Simulation summary

Calculations on trigonal RaMgBiH (space group P3m1) with DFT (r2SCAN) yield a K0 of 33 GPa.
With EAM (force field), we obtain for orthorhombic CoPt3 (space group Cmmm) a K0 of 280 GPa.
Calculations on tetragonal BaYCrNiO5 (space group P4mm) with PET-OMat-S (machine-learned potential) yield a K0 of 131 GPa.
With DFT (r2SCAN), we obtain for cubic TiCoPtZn (space group F-43m) (on the lattice of TiCoNiZn) a K0 of 321 GPa.
Calculations on Co4CuIn3 (space group P4/mmm) with PET-OMat-S (machine-learned potential) yield a K0 of 122 GPa.
Calculations on orthorhombic Ti3Bi2Sb (space group Cmcm) with DFT (PBEsol) yield a K0 of 97 GPa.
Calculations on tetragonal Zr4CuIn3 (space group P4/mmm) with DFT (r2SCAN) yield a K0 of 105 GPa.
Calculations on monoclinic WNi3 (space group P21/m) with MACE-MPA-0 (machine-learned potential) yield a K0 of 242 GPa.